{"compound": "CeCuSn", "space_group": "P63mc", "method": "PBE+D3", "density of states within about 0.2 eV of the Fermi level [states/eV per atom]": 2.245, "spin polarisation near the Fermi level [%]": 84.02, "largest spin moment on one atom [μB]": 0.684}